DFT results

DFT-r2SCAN run on BaFPt (R-3m, No. 166) finished: bulk modulus = 76 GPa
r2SCAN+U run on Cs2F6LiMo (Fm-3m, No. 225) finished: nearest neighbours (Mo–F) = 2.09 Å, nearest neighbours (Li–F) = 2.24 Å, nearest neighbours (Cs–F) = 3.06 Å
DFT-HSE06 run on LaNO5Ta2 (Pc, No. 7) finished: computed least direct gap = 3.74 eV, computed band gap with spin-orbit coupling = 3.52 eV, computed least direct gap with spin-orbit coupling = 3.71 eV
DFT-r2SCAN run on La2IrAg (P21/m) finished: electrons per atom (filled shells, Ag 4d) = 9.8, band centre from the Fermi level (filled shells, Ag 4d) = -5.28 eV
r2SCAN+U run on Tutton salt Cs2Co(SO4)2·6H2O finished: volume = 11.7 Å³/atom
DFT-HSE06 run on In2(C2O4)(SeO3)2·4H2O (P-1, No. 2) finished: computed least direct gap = 5.32 eV, computed band gap with spin-orbit coupling = 5.08 eV
r2SCAN+rVV10 run on GaIY (P-3m1, No. 164) (remark: metallic, and in good metals electrons carry most of the heat) finished: electronic thermal conductivity by Wiedemann Franz at 300 K (PBEsol + spin-orbit coupling) = 10 W/(m K), bulk over shear modulus = 1.53, longitudinal sound speed = 3.40 km/s, transverse sound speed = 2.01 km/s, mean sound speed = 2.23 km/s, Debye temperature = 217 K, minimum lattice thermal conductivity = 0.44 W/(m K)
r2SCAN+rVV10 run on Cl5CuK3 (Ibam, No. 72) finished: magnetisation = 0.049 T
DFT-r2SCAN run on Be2F8K2Sn (R-3m, No. 166) finished: electron mass (in the ab plane) = 1.3 m_e, electron mass (along c) = 2.2 m_e
DFT-r2SCAN run on AlO6Sb2 (P321, No. 150) finished: absorption of a small sphere in water (400 to 700 nm) = 6.8 μm²/μm³, absorption of a small sphere in water (700 to 1350 nm) = 23 μm²/μm³
DFT-r2SCAN run on IrNi4Pd (P4/mmm, No. 123) finished: nearest neighbours (Ni–Ni) = 2.46 Å, nearest neighbours (Ni–Ir) = 2.59 Å, nearest neighbours (Pd–Pd) = 2.62 Å
DFT-r2SCAN run on Sc2Si2Zr (P4/mbm, No. 127) finished: field gradient Vzz (Sc) = -0.56 ×10²¹ V/m², field gradient's asymmetry (Sc) = 0.39, quadrupole coupling size (Sc) = 3.00 MHz, highest NQR line (Sc) = 0.633 MHz, field gradient Vzz (Zr) = 9.12 ×10²¹ V/m², field gradient's asymmetry (Zr) = 0.00